r2SCAN meta-GGA run on rhombohedral RbSbF6 (R-3, #148) finished: volume = 16.1 Å³ per atom
r2SCAN+U run on 2H-BaMnO3 (P63/mmc) finished: electron occupation of the 5p subshell per barium atom = 5.9, VBM-referenced center of mass of the occupied Ba 5p partial DOS = -10.60 eV, electron occupation of the 3d subshell per manganese atom = 4.8, VBM-referenced center of mass of the occupied Mn 3d partial DOS = -3.50 eV, electron occupation of the 2p subshell per oxygen atom = 5.1, VBM-referenced center of mass of the occupied O 2p partial DOS = -2.10 eV
r2SCAN meta-GGA run on Ca3Mg2Pd3 (P63/mcm) finished: interband imaginary permittivity ε″ at 0.5 eV = 97, interband imaginary permittivity ε″ at 0.75 eV = 63, interband imaginary permittivity ε″ at 1 eV = 47, interband imaginary permittivity ε″ at 1.25 eV = 26, interband imaginary permittivity ε″ at 1.5 eV = 15, interband imaginary permittivity ε″ at 2 eV = 7.2
r2SCAN+U+rVV10 run on monoclinic Co2SbBr8 (C2/m, #12) finished: separation of the two highest valence bands in the VBM spin channel = 0.13 eV
r2SCAN meta-GGA run on tetragonal CsBaNpO4 (I4mm, #107) finished: magnitude of the Np spin magnetic moment with spin-orbit coupling = 1.62 μ_B, net spin magnetisation including spin-orbit coupling = 1.91 μB per formula unit
r2SCAN meta-GGA run on orthorhombic BiF3 finished: conduction-band density-of-states effective mass = 12 m₀, N_C (300 K) = 1.1e+21 cm⁻³, energy separation to the next conduction band = 0.00 eV, hole effective mass = 4.0 m₀, density of states effective mass of holes = 9.2 m₀, hole effective density of states (Nv) at room temperature = 7e+20 cm⁻³
r2SCAN meta-GGA run on hexagonal CaPd3Al2 (P6/mmm, #191) finished: volume = 17.7 Å³ per atom
r2SCAN meta-GGA run on LiAl(SO4)2 (C2/m) finished: electron occupation of the 3p subshell per aluminum atom = 0.8, VBM-referenced center of mass of the occupied Al 3p partial DOS = -7.12 eV, electron occupation of the 3p subshell per sulfur atom = 1.2, VBM-referenced center of mass of the occupied S 3p partial DOS = -6.66 eV, electron occupation of the 2p subshell per oxygen atom = 4.9, VBM-referenced center of mass of the occupied O 2p partial DOS = -3.31 eV
r2SCAN+U+rVV10 run on trigonal Cs3CaCr2Br9 (P-3m1, #164) finished: enthalpy of formation = -1.69 eV per atom
HSE06 hybrid DFT run on monoclinic IrO(Se2O5)(SeO3) (Cc, #9) finished: size of the largest magnetic moment inside any oxygen atomic sphere = 0.63 μ_B, size of the largest magnetic moment inside any iridium atomic sphere = 0.29 μ_B
r2SCAN meta-GGA run on tetragonal NbSiP (I4/mmm, #139) finished: absorption cross section per particle volume (C_abs/V) for a small sphere immersed in water, 400 to 700 nm = 12 μm²/μm³, absorption cross section per particle volume (C_abs/V) for a small sphere immersed in water, 700 to 1350 nm = 5.2 μm²/μm³
r2SCAN meta-GGA run on tetragonal MgNiPd4Ga2 (P4/mmm, #123) finished: real relative permittivity (n² − k²) at 633 nm = -12, imaginary dielectric function ε_2(633 nm) = 17